[PBEsol] cubic MgPtAs in F-43m, cubic, (110)-oriented surface, 12.8 Å thick: density of states within about 0.2 eV of the Fermi energy = 0.426 states/eV per atom
[RS-DDH] tetragonal ordered ZnS0.25Se0.75 in P-4m2, tetragonal, Se-site As (AsSe) (site 2 of 2), 1 in every 12 substituted (remark: doubtful): total magnetization of the cell = 1 Bohr magnetons
[PBEsol] NbWSi3C5 in P3m1, V substituting for Nb, 1 in 4: energy of substitution = -0.2 eV
[MACE-MPA-0 (machine-learned potential)] rhombohedral Ti4C3Bi in R-3m, rhombohedral, (11-20)-oriented surface, 6.3 Å thick: γ_surf = 2.2 J/m²
[mTASK] trigonal Mg2CdZn3S6 in P31m, trigonal: conduction-band effective mass = 0.27 m₀
[r2SCAN] Nb3WMo4 in P4/mmm: lattice parameter along the a axis = 3.201 Å, c-axis lattice parameter = 12.83 Å
[HSE06] orthorhombic ordered Sn0.625Ge0.375O in Pmm2, orthorhombic: computed band-gap energy = 0.7 eV
[PBEsol] CoIn2 in I4/mcm, (101) surface, 6.3 Å film: electron work function = 4.4 eV
[PBEsol] L21 HfCo2Al, neutral antisite Co on the Al sublattice (CoAl), 32-atom supercell: density of states within about 0.4 eV of the Fermi energy = 0.667 states/eV per atom, spin polarization around the Fermi energy = 8.11 %, total magnetization of the cell = 9.709 Bohr magnetons, largest on-site spin moment = 1.661 Bohr magnetons
[HSE06] tetragonal Ti2Rh in I4/mmm, tetragonal, (110)-oriented surface, 8.6 Å thick: computed band-gap energy = 0.0 eV [expt.: bulk Ti2Rh (phase not stated): band gap = 0 eV (a metal, no gap)]
[PBEsol] Ca6NiAs2 in P-62m, (10-10) surface, 13.6 Å film: electron work function = 2.5 eV
[GFN1-xTB (tight binding)] monoclinic Ti2Se3 in P21/m, monoclinic, neutral Ti interstitial (Ti_i), 30-atom supercell (remark: doubtful: it relaxed to a cell whose proportions differ from the given one's by over 8%): density of states within about 0.4 eV of the Fermi energy = 2.942 states/eV per atom
[MACE-MPA-0 (machine-learned potential)] trigonal TiTa6Nb2 in P-3m1, trigonal, Nb-site Mn (MnNb), 1 in every 8 substituted: energy of substitution = -0.2 eV
[PBEsol] tetragonal Cu4ZrS4 in I-42m, tetragonal (remark: doubtful): conduction-band effective mass = 0.52 m₀
[TM] tetragonal NaAgIn2Te4 in I-4, tetragonal, neutral antisite Na on the Ag sublattice (NaAg), 32-atom simulation cell, with respect to the elemental phases (remark: doubtful: it includes the strain energy of another functional's geometry): defect formation energy = -1.6 eV
[HSE06] orthorhombic Ca2MnO4 (dicalcium manganate) in Pbam, orthorhombic, (010)-oriented surface, 4.6 Å thick: conduction band minimum below the vacuum level = 2.5 eV